Compound	Symmetry	Theory	Result
Mo3Nb2W4	P-3m1	r²SCAN	average DOS within approximately ±0.2 eV of the Fermi level 0.441 states/eV per atom
AuLi4	I4/mmm	MS-B86bl	average DOS within approximately ±0.2 eV of the Fermi level 0.354 states/eV per atom
MoP2	Cmc21	r²SCAN	average DOS within approximately ±0.2 eV of the Fermi level 0.161 states/eV per atom; unscreened plasma energy averaged over polarisation directions 2.116 eV; directionally averaged resistivity–mean free path product 47.21 10⁻¹⁶ Ω m²
Ge2MoSi4Ti2	C222	HSE	average DOS within approximately ±0.2 eV of the Fermi level 0.228 states/eV per atom